At the DD-PBE0 on HSE06 geometries level, Ga on Hf's site next to W on Hf's site in HfZrO4 [Pc] (polar orthorhombic phase, Hf and Zr in alternate (001) planes, charge -1, spin 1, about C1 symmetry, nucleus: Zr with 7 O at 2.08 to 2.29 Å, 3.38 Å from the atom with the most spin) (remark: hardly checked against measurements for such a metal; the isotropic part is numerically unsure by about 3 MHz; the isotropic part lacks core polarization) shows a ⁹¹Zr isotropic hyperfine coupling constant of -6.41 MHz.
According to HSE, La on the Zr site paired with a vacancy on the O sublattice in monoclinic ZrO2 (charge +2, spin 1/2, on the O site with 3 Zr at a mean 2.09 Å, about C1 symmetry, nucleus: Zr with 6 O at 1.98 to 2.15 Å, 2.15 Å from the atom with the most spin) (remark: the isotropic part is numerically unsure by about 3 MHz; the isotropic part lacks core polarization) has a ⁹¹Zr isotropic hyperfine coupling constant of 12.6 MHz.